Calculated properties

According to DFT-LDA, Hf3SnO8 (space group I-42m) has a calculated minimum direct energy gap of 3.715 eV.

At the DFT (PBE) level, EuMg2Sb2 (space group P-3m1) (at 6 GPa) shows a calculated band-gap energy of 0.00 eV.

At the HSE06@PBE level, La2YLuO6 (space group #156) shows a calculated band-gap energy of 6.00 eV.

According to r2SCAN meta-GGA, Ca3Ga (space group #225) has a D(E) averaged from about 0.2 eV below to about 0.2 eV above E_F of 0.679 states/eV per atom and a mean Fermi speed of 3.974 10⁵ m/s.

According to MACE-MPA-0 (machine-learned potential), wurtzite zinc selenide has an elastic stiffness c44 of 22.21 GPa.

At the MACE-MPA-0 (machine-learned potential) level, Hf2PtNiSi2 (space group #11) shows an average volume per atom of 15.6 Å^3/atom.

According to PBE+rVV10L, Ta4C3Si (space group #194) has a D(E) averaged from about 0.4 eV below to about 0.4 eV above E_F of 0.363 states/eV per atom.

At the DFT (PBE) level, Ni3Ag3Sn2 (space group #25) (under uniaxial strain of +1.6% in the [001] direction) shows a longest Ni–neighbour distance in the first coordination sphere of 3.310 Å and a strain averaged over the two transverse directions of -0.525 %.

At the optB88-vdW level, RuSi2 (space group #225) shows a lowest zone-center optical phonon frequency (negative if imaginary) of 222.2 cm⁻¹.

At the GFN1-xTB (tight binding) level, W4SeS7 (space group #8) (under biaxial strain of -2.4% in the (100) plane) (remark: doubtful) shows an effective mass of electrons of 0.61 m0.

According to DFT (PBE), InGaSb2 (space group #156) (under uniaxial strain of -1.5% in the [1-100] direction) has a lowest zone-center optical phonon frequency (negative if imaginary) of 31.49 cm⁻¹.

At the r2SCAN meta-GGA level, a free-standing 2D crystal of niobium diselenide (NbSe2) shows an electron work function of 5.69 eV.

At the rSCAN level, RhCu2Al6 (space group #12) (15 GPa) (remark: doubtful) shows a D(E) averaged from about 0.2 eV below to about 0.2 eV above E_F of 0.247 states/eV per atom.

At the r²SCANh level, GeSb2Se4 (space group #160) shows a calculated minimum direct energy gap of 0.461 eV.

According to DFT (PBE), zincblende SiSn (under uniaxial strain of -1% in the [111] direction) (remark: doubtful: the gap is so narrow that the bands may be inverted) has an effective mass of electrons of 0.13 m0.

At the MACE-MPA-0+D3(BJ) (machine-learned potential) level, BaPbTi2O6 (space group #25) (remark: doubtful: it relaxed to a cell whose proportions differ from the given one's by over 8%) shows a formation energy per atom of -2.92 eV/atom.

At the DFT (PBEsol) level, Ga2NAs (space group #160) (uniaxial ε_[1-100] = +1.5%, ε_⊥ = 0) shows a D(E) averaged from about 0.2 eV below to about 0.2 eV above E_F of 0.136 states/eV per atom.

According to DFT-LDA, anatase hafnium oxide (under biaxial strain of +1% in the (001) plane) (remark: doubtful) has a harmonic average of the effective mass of holes over crystal directions of 1.639 m0.

According to PET-OMat-S (machine-learned potential), Cu2Sb-type manganese aluminum germanide (under uniaxial strain of -2% in the [001] direction) has an E_strained − E_unstrained of 3.970 meV/atom and a uniaxial normal stress (compression negative) of -4.322 GPa.

At the DFT (PBE) level, In6Sb5Bi (space group P-4m2) shows a lowest zone-center optical phonon frequency (negative if imaginary) of 24.77 cm⁻¹.

At the DFT (PBE) level, In2GaSb3 (space group #9) shows an average volume per atom of 34.2 Å^3/atom.

According to DFT (PBE), LiZnC12 (space group #191) (+1.6% (11-20) biaxial strain, out-of-plane dimension fixed) has a nearest-neighbor distance averaged over all atoms of 1.709 Å, a d_min(C–first shell) of 1.437 Å and a longest C–neighbour distance in the first coordination sphere of 1.448 Å.

At the DFT (PBE) level, a free-standing 2D crystal of HfSnTe4 shows a D(E) averaged from about 0.2 eV below to about 0.2 eV above E_F of 0.328 states/eV per atom.

According to GLLB-SC, α-beryllium chloride (under biaxial strain of +2% in the (100) plane) has a calculated minimum direct energy gap of 10.65 eV.

According to PET-OMat-S (machine-learned potential), Sn3Ge2Si (space group #156) has an average volume per atom of 29.5 Å^3/atom.

At the MACE-MPA-0 (machine-learned potential) level, Au4GeSiSb4 (space group #38) (remark: without LO-TO splitting) shows an ω_max(Γ) of 317 cm⁻¹.

At the r2SCAN meta-GGA level, InAlO3 (space group P63/mmc) (+0.75% biaxial strain in the (0001) plane) shows an average volume per atom of 11.0 Å^3/atom.

At the SevenNet-0 (machine-learned potential) level, lithium scandate (LiScO2) (space group #62) shows a bulk elastic modulus of 88 GPa.

At the PBE+D3(BJ) level, TiReS3Te (space group P3m1) shows an average volume per atom of 19.7 Å^3/atom.

At the r2SCAN meta-GGA level, K4ZnP2 (space group #20) (under biaxial strain of +3% in the (001) plane) shows an a-axis lattice constant of 5.874 Å, a lattice constant b of 10.05 Å, a length of lattice vector c of 15.54 Å, a theoretical density of 2.055 g cm⁻³, a nearest-neighbor distance averaged over all atoms of 2.877 Å and a d_min(Zn–first shell) of 2.194 Å.

According to HSE03, InAlP2 (space group #160) (+2% (0001) biaxial strain, out-of-plane dimension fixed) has a calculated minimum direct energy gap of 1.670 eV. In experiments on Al0.5In0.5P (alloy, F-43m), the smallest direct gap is 2.61 eV (film, 6e+17 carriers per cm³, p-type cladding layer in laser structure, photoreflectance).

At the DFT-LDA level, AgHgAsS3 (space group Cc) (remark: doubtful) shows a harmonic average of the effective mass of holes over crystal directions of 0.670 m0.